Si: the Si(001) surface with 4 O and 1 H added, structure fc13f3 by PBEsol => energy relative to the initial configuration -6.06 eV